Computed values

Al8Mo3 (C2/m), Al-rich by 0.2 at.%, β = 101° by PBEsol + dilute-defect thermodynamics (remark: the same calculation in r2SCAN missed its lab check on diffusion in compounds; a lower path may exist) → E_a,eff(V_Mo, ∥b, 300 °C), formation + migration 3.96 eV, Arrhenius activation energy of D_b for the Al antisite-vacancy pair at 300 °C, including defect formation and migration 3.95 eV, Arrhenius activation energy of D_b for the Mo antisite-vacancy pair at 300 °C, including defect formation and migration 6.76 eV, effective E_a of diffusion by the divacancy mechanism at 300 °C, b direction, sum of formation and migration energies 5.27 eV, E_a^eff (Mo_i, b axis, 300 °C), formation + migration 7.45 eV
pentamolybdenum trisilicide (I4/mcm), 0.2 at% Mo above stoichiometry by PBEsol + dilute-defect thermodynamics (remark: the same calculation in r2SCAN missed its lab check on diffusion in compounds; a lower path may exist) → in-plane (⟂ c) effective diffusion activation energy at 300 °C, Mo vacancy mechanism, including formation and migration terms 6.23 eV, in-plane (⟂ c) effective diffusion activation energy at 300 °C, Si vacancy mechanism, including formation and migration terms 6.58 eV, effective activation energy for diffusion in the basal plane via the Mo antisite-vacancy pair at 300 °C (formation + migration) 4.89 eV, effective activation energy for diffusion in the basal plane via the Si antisite-vacancy pair at 300 °C (formation + migration) 8.57 eV, in-plane (⟂ c) effective diffusion activation energy at 300 °C, divacancy mechanism, including formation and migration terms 5.32 eV
trimolybdenum silicide (Pm-3n), 0.2 at% Mo above stoichiometry by PBEsol + dilute-defect thermodynamics (remark: the same calculation in r2SCAN missed its lab check on diffusion in compounds) → E_a,eff(V_Mo, 300 °C), formation plus migration 3.93 eV, E_a,eff(V_Si, 300 °C), formation plus migration 6.11 eV, apparent diffusion activation energy at 300 °C, Mo antisite–vacancy complex mechanism, formation plus migration 5.53 eV, apparent diffusion activation energy at 300 °C, Si antisite–vacancy complex mechanism, formation plus migration 7.76 eV, effective activation energy for divacancy-mediated diffusion at 300 °C (formation + migration) 6.16 eV, Q_eff (300 °C, Mo interstitial, formation + migration) 7.84 eV